Simulation summary

* SiO2(101) (α-cristobalite, 4.9 single silanols/nm²), band of the O-H stretch of weakly hydrogen-bonded OH bonded to B (one mode per cell) at the reacting site before the step B-O-H* + Hf(NMe2)4 → B-O-Hf(NMe2)3* + HNMe2 (earlier: BCl3 binds at O-H and loses Cl as HCl, then H2O replaces the grafted group's Cl with OH, releasing HCl (twice)), supercell cross-section 1.6 nm²: r2SCAN+rVV10 (remark: such values missed their lab check in r2SCAN+rVV10) harmonic vibrational wavenumber ν̃ 3730 cm-1, vibrational wavenumber in the harmonic approximation with hydrogen exchanged for deuterium 2715 cm-1